Computed values

r2SCAN gives the TiNb2C2(110) surface in C2/c (film thickness 13.3 Å) an electron work function of 3.56 eV.